Calculations on the transition state for sulfur diffusion into stepped molybdenum(321) (1.8 sulfur atoms per square nanometre, between its most stable site on the surface and its most stable site 2.15 to 4.3 Å down) with rev-vdW-DF2 (remark: the saddle leads to a state with a displaced host atom) yield a z(S) − z(top atoms of clean surface) of -1.98 Å, a r(S–nearest Mo) of 2.24 Å and a q_Bader(S) of -1.04 e.
With rev-vdW-DF2, we obtain for interstitial S beneath the N-terminated (10-11) surface of ε-TaN (S: 1.2 at./nm², strongest-binding site 2.15–4.3 Å deep) a z(S) − z(top atoms of clean surface) of -4.44 Å, a r(S–nearest Ta) of 2.22 Å, a r(S–nearest N) of 2.41 Å and a q_Bader(S) of -0.71 e.